DFT results

When the point defect V_Ga^{0} (site 2 of 2) in SnGa2Mg3O8 (No. 8) (28 atoms per supercell, pure elements as reference) is calculated with MACE-MPA-0 (machine-learned potential), the formation energy is 8.37 eV. When the point defect Se_O (site 3 of 5) in TaGd3O7 (No. 20) (1 in every 28 substituted) is calculated with DFT (PBEsol), the lattice constant a is 7.695 Å, the lattice constant b is 10.66 Å, the lattice constant c is 7.503 Å, the mean distance from the doped site to its 4 nearest neighbours is 2.647 Å and the change in volume per atom is 3.288 %. When Sc2STe2 (No. 8) is calculated with r2SCAN+rVV10, the computed smallest direct gap is 0.317 eV. When the (110) surface of LaYCu2 (Fm-3m) (12.4 Å film) is calculated with PET-OMat-S (machine-learned potential), the surface energy is 0.74 J/m².